{"formula": "rhombohedral sodium niobate", "sg": "R3c", "xc": "r²SCANh", "magnetic moment per atom [Bohr magnetons per atom]": 0.00}
{"formula": "Hf1 O2 P1 Y1", "sg": "P3m1", "xc": "PBE", "magnetic moment per atom [Bohr magnetons per atom]": 0.00}
{"formula": "N2 Po1 Th2", "sg": "I4/mmm", "xc": "r²SCAN+rVV10", "magnetic moment per atom [Bohr magnetons per atom]": 0.00}
{"formula": "thallium cadmium triiodide", "sg": "Pnma", "xc": "r²SCAN+rVV10", "formation enthalpy [eV atom⁻¹]": -0.72}
{"formula": "cementite-type tricobalt carbide", "xc": "r2SCAN", "atomic volume [Å3/atom]": 9.0}
{"formula": "LiBa3CoVO8", "sg": "P3m1", "xc": "r2SCAN", "calculated E_g [eV]": 1.34}
{"formula": "Ca1 La1 Ni10", "sg": "P6/mmm", "xc": "r2SCAN", "formation enthalpy [eV atom⁻¹]": -0.16}
{"formula": "Cr1 Fe1 O2", "sg": "R-3m", "xc": "r²SCAN+U", "atomic volume [Å3/atom]": 11.4}